- Ca₂PtGe₂ (space group P4/mbm): r2SCAN Re ε_r at 633 nm wavelength 5.9, ε_2 at 633 nm 12
- TbNi₁₀Si₂ (space group P4/nmm): r2SCAN Re ε_r at 633 nm wavelength -5.0, ε_2 at 633 nm 24